DFT results

r2SCAN meta-GGA gives Al$_{4}$Zn$_{3}$AuLa$_{2}$ (space group No. 115) an ε$_{2}$^inter(3 eV) of 15 and an ε$_{2}$^inter(5 eV) of 8.0.
r2SCAN meta-GGA gives WN (space group No. 62) an ε$_{2}$^inter(0.5 eV) of 25, an ε$_{2}$^inter(0.75 eV) of 20, an ε$_{2}$^inter(1 eV) of 22, an ε$_{2}$^inter(1.25 eV) of 19, an ε$_{2}$^inter(1.5 eV) of 27 and an ε$_{2}$^inter(2 eV) of 25.
r2SCAN meta-GGA gives La2Ag4Zn3Ga (space group P-4m2) an ε$_{2}$^inter(0.5 eV) of 138, an ε$_{2}$^inter(0.75 eV) of 63, an ε$_{2}$^inter(1 eV) of 41, an ε$_{2}$^inter(1.25 eV) of 27, an ε$_{2}$^inter(1.5 eV) of 22 and an ε$_{2}$^inter(2 eV) of 12.
r2SCAN meta-GGA gives Cu$_{6}$Pt$_{2}$Pd$_{3}$ (space group No. 166) an ε$_{2}$^inter(0.5 eV) of 79, an ε$_{2}$^inter(0.75 eV) of 52, an ε$_{2}$^inter(1 eV) of 36, an ε$_{2}$^inter(1.25 eV) of 28, an ε$_{2}$^inter(1.5 eV) of 22 and an ε$_{2}$^inter(2 eV) of 16.
r2SCAN meta-GGA gives Zn$_{5}$Au$_{6}$Hf (space group No. 10) an ε$_{2}$^inter(0.5 eV) of 102, an ε$_{2}$^inter(0.75 eV) of 75, an ε$_{2}$^inter(1 eV) of 53, an ε$_{2}$^inter(1.25 eV) of 45, an ε$_{2}$^inter(1.5 eV) of 32 and an ε$_{2}$^inter(2 eV) of 21.
r2SCAN meta-GGA gives AlMg$_{11}$Ca (space group No. 12) an ε$_{2}$^inter(3 eV) of 4.1 and an ε$_{2}$^inter(5 eV) of 1.1.
r2SCAN meta-GGA predicts that AuIr$_{2}$RhLa$_{6}$ (space group No. 146) has an ε$_{2}$^inter(0.5 eV) of 67, an ε$_{2}$^inter(0.75 eV) of 43, an ε$_{2}$^inter(1 eV) of 34, an ε$_{2}$^inter(1.25 eV) of 27, an ε$_{2}$^inter(1.5 eV) of 20 and an ε$_{2}$^inter(2 eV) of 13.
r2SCAN meta-GGA predicts that Sn$_{4}$AuNi$_{2}$ (space group No. 166) has an ε$_{2}$^inter(0.5 eV) of 64, an ε$_{2}$^inter(0.75 eV) of 33, an ε$_{2}$^inter(1 eV) of 26, an ε$_{2}$^inter(1.25 eV) of 28, an ε$_{2}$^inter(1.5 eV) of 27 and an ε$_{2}$^inter(2 eV) of 24.
r2SCAN meta-GGA gives PdMgEu (space group No. 62) an ε$_{2}$^inter(0.5 eV) of 63, an ε$_{2}$^inter(0.75 eV) of 54, an ε$_{2}$^inter(1 eV) of 35, an ε$_{2}$^inter(1.25 eV) of 27, an ε$_{2}$^inter(1.5 eV) of 22 and an ε$_{2}$^inter(2 eV) of 14.
r2SCAN meta-GGA predicts that Cu4SnSb (space group F-43m) has an ε$_{2}$^inter(3 eV) of 14 and an ε$_{2}$^inter(5 eV) of 6.9.
r2SCAN meta-GGA gives Ga$_{2}$Zn$_{2}$Ba (space group No. 139) an ε$_{2}$^inter(3 eV) of 14 and an ε$_{2}$^inter(5 eV) of 5.5.
r2SCAN meta-GGA gives SnPdMgSc (space group No. 216) an ε$_{2}$^inter(0.5 eV) of 20, an ε$_{2}$^inter(0.75 eV) of 30, an ε$_{2}$^inter(1 eV) of 44, an ε$_{2}$^inter(1.25 eV) of 24, an ε$_{2}$^inter(1.5 eV) of 15 and an ε$_{2}$^inter(2 eV) of 8.9.
r2SCAN meta-GGA gives Ga$_{5}$Zn$_{4}$Mg$_{2}$ (space group No. 71) an ε$_{2}$^inter(3 eV) of 9.2 and an ε$_{2}$^inter(5 eV) of 1.7.
r2SCAN meta-GGA predicts that Ru$_{2}$NiMo (space group No. 123) has an ε$_{2}$^inter(3 eV) of 31 and an ε$_{2}$^inter(5 eV) of 8.0.
r2SCAN meta-GGA predicts that Mg3ZnIn (space group C2/m) has an ε$_{2}$^inter(0.5 eV) of 105, an ε$_{2}$^inter(0.75 eV) of 81, an ε$_{2}$^inter(1 eV) of 68, an ε$_{2}$^inter(1.25 eV) of 45, an ε$_{2}$^inter(1.5 eV) of 32 and an ε$_{2}$^inter(2 eV) of 18.
r2SCAN meta-GGA gives Al$_{8}$Y$_{3}$La (space group No. 160) an ε$_{2}$^inter(3 eV) of 16 and an ε$_{2}$^inter(5 eV) of 6.9.
r2SCAN meta-GGA gives ZnTi$_{5}$ (space group No. 189) an ε$_{2}$^inter(0.5 eV) of 69, an ε$_{2}$^inter(0.75 eV) of 70, an ε$_{2}$^inter(1 eV) of 50, an ε$_{2}$^inter(1.25 eV) of 39, an ε$_{2}$^inter(1.5 eV) of 36 and an ε$_{2}$^inter(2 eV) of 23.
r2SCAN+U gives NiSr$_{2}$O$_{3}$F (space group No. 107) an ε$_{2}$^inter(3 eV) of 2.4 and an ε$_{2}$^inter(5 eV) of 1.4.
r2SCAN meta-GGA predicts that Rh$_{4}$Ti (space group No. 87) has an ε$_{2}$^inter(0.5 eV) of 126, an ε$_{2}$^inter(0.75 eV) of 109, an ε$_{2}$^inter(1 eV) of 95, an ε$_{2}$^inter(1.25 eV) of 75, an ε$_{2}$^inter(1.5 eV) of 72 and an ε$_{2}$^inter(2 eV) of 44.
r2SCAN meta-GGA predicts that Ga$_{3}$Rh$_{2}$Y (space group No. 63) has an ε$_{2}$^inter(0.5 eV) of 38, an ε$_{2}$^inter(0.75 eV) of 44, an ε$_{2}$^inter(1 eV) of 37, an ε$_{2}$^inter(1.25 eV) of 26, an ε$_{2}$^inter(1.5 eV) of 22 and an ε$_{2}$^inter(2 eV) of 15.
r2SCAN meta-GGA predicts that RhTiSi (space group No. 62) has an ε$_{2}$^inter(0.5 eV) of 20, an ε$_{2}$^inter(0.75 eV) of 27, an ε$_{2}$^inter(1 eV) of 35, an ε$_{2}$^inter(1.25 eV) of 34, an ε$_{2}$^inter(1.5 eV) of 31 and an ε$_{2}$^inter(2 eV) of 25.
r2SCAN meta-GGA gives LaRu4P12 (space group Im-3) an ε$_{2}$^inter(0.5 eV) of 15, an ε$_{2}$^inter(0.75 eV) of 11, an ε$_{2}$^inter(1 eV) of 4.7, an ε$_{2}$^inter(1.25 eV) of 5.6, an ε$_{2}$^inter(1.5 eV) of 4.1 and an ε$_{2}$^inter(2 eV) of 6.5.
r2SCAN meta-GGA predicts that IrBaAs$_{2}$ (space group No. 63) has an ε$_{2}$^inter(0.5 eV) of 36, an ε$_{2}$^inter(0.75 eV) of 34, an ε$_{2}$^inter(1 eV) of 27, an ε$_{2}$^inter(1.25 eV) of 18, an ε$_{2}$^inter(1.5 eV) of 16 and an ε$_{2}$^inter(2 eV) of 14.
r2SCAN meta-GGA gives In$_{4}$Ag$_{2}$Zr$_{3}$ (space group No. 12) an ε$_{2}$^inter(3 eV) of 16 and an ε$_{2}$^inter(5 eV) of 12.
r2SCAN meta-GGA predicts that ZnCu$_{4}$Ni (space group No. 12) has an ε$_{2}$^inter(0.5 eV) of 57, an ε$_{2}$^inter(0.75 eV) of 20, an ε$_{2}$^inter(1 eV) of 17, an ε$_{2}$^inter(1.25 eV) of 17, an ε$_{2}$^inter(1.5 eV) of 16 and an ε$_{2}$^inter(2 eV) of 17.
r2SCAN meta-GGA gives CoPtSn4 (space group R-3m) an ε$_{2}$^inter(0.5 eV) of 38, an ε$_{2}$^inter(0.75 eV) of 25, an ε$_{2}$^inter(1 eV) of 27, an ε$_{2}$^inter(1.25 eV) of 22, an ε$_{2}$^inter(1.5 eV) of 18 and an ε$_{2}$^inter(2 eV) of 27.
r2SCAN meta-GGA predicts that PdCuAs (space group I4mm) has an ε$_{2}$^inter(3 eV) of 12 and an ε$_{2}$^inter(5 eV) of 10.
r2SCAN meta-GGA gives Ni12Sn3Sb (space group P4/mmm) an ε$_{2}$^inter(3 eV) of 8.7 and an ε$_{2}$^inter(5 eV) of 9.1.
r2SCAN+rVV10 predicts that Tl2SnTe5 (space group I4/mcm) has an ε$_{2}$^inter(0.5 eV) of 1.1, an ε$_{2}$^inter(0.75 eV) of 1.6, an ε$_{2}$^inter(1 eV) of 12, an ε$_{2}$^inter(1.25 eV) of 24, an ε$_{2}$^inter(1.5 eV) of 21 and an ε$_{2}$^inter(2 eV) of 15.
r2SCAN meta-GGA predicts that TaCoRhGa (space group F-43m) has an ε$_{2}$^inter(3 eV) of 20 and an ε$_{2}$^inter(5 eV) of 12.
r2SCAN+rVV10 predicts that Ba2YIn2Bi4 (space group C2/m) has an ε$_{2}$^inter(3 eV) of 17 and an ε$_{2}$^inter(5 eV) of 7.2.
r2SCAN meta-GGA predicts that Al$_{2}$GaAg (space group No. 166) has an ε$_{2}$^inter(3 eV) of 15 and an ε$_{2}$^inter(5 eV) of 2.3.